FeNi₄Rh₄ [I4/mmm, No. 139]; r2SCAN; average Bader volume per Fe atom: 9.9 Å^3; average Bader volume per Ni atom: 10.8 Å^3; average Bader volume per Rh atom: 14.6 Å^3
La4TiN5 [I4]; r2SCAN; average Bader volume per La atom: 19.9 Å^3; average Bader volume per Ti atom: 9.3 Å^3; average Bader volume per N atom: 15.8 Å^3
silicon-III; r2SCAN; average Bader volume per Si atom: 18.4 Å^3
HgIn₄I₂Cl₂ [C2/m, No. 12]; r2SCAN+rVV10; average Bader volume per Hg atom: 34.5 Å^3; average Bader volume per In atom: 26.9 Å^3; average Bader volume per I atom: 44.4 Å^3; average Bader volume per Cl atom: 31.6 Å^3
Sc₁₂Mn₅C₁₅ [P6̄2m, No. 189]; r2SCAN; average Bader volume per Sc atom: 10.4 Å^3; average Bader volume per Mn atom: 14.6 Å^3; average Bader volume per C atom: 14.1 Å^3
FeCo₆Zn [P6̄m2, No. 187]; r2SCAN; average Bader volume per Fe atom: 10.7 Å^3; average Bader volume per Co atom: 11.2 Å^3; average Bader volume per Zn atom: 11.1 Å^3
L10 MnPd [P4/mmm]; r2SCAN; average Bader volume per Mn atom: 11.5 Å^3; average Bader volume per Pd atom: 17.9 Å^3
CsCd5Cl11 [C2/m]; r2SCAN+rVV10; average Bader volume per Cs atom: 37.4 Å^3; average Bader volume per Cd atom: 16.9 Å^3; average Bader volume per Cl atom: 30.3 Å^3